Computed values

When interstitial H near the interface of amorphous SiO2 on amorphous InGaZnO4 (model 2) (3.5 Å into the amorphous InGaZnO4 from interface 2, bonded to 1 O at charge +1, bonded to 1 Ga + 1 In at charge -1) is calculated with HSE06 (remark: one site in one model; one charge is only metastable; not converged with the cell's size; its depth differs with its charge; this method missed its lab check), the E_t − E_v (+1/-1), a-InGaZnO4 is 3.68 eV, the CTL (+1/-1) depth below the a-InGaZnO4 CBM is -1.05 eV, the E_t − E_v (+1/-1), a-SiO2 is 4.42 eV and the CTL (+1/-1) depth below the a-SiO2 CBM is 3.05 eV.